DFT results

Task: estimate the HSE03 result for the (1 1 0) surface plane of TiTa (P4/mmm) (slab thickness = 8.2 Å).
Answer: N(E) within ~0.2 eV of EF 0.879 states/eV per atom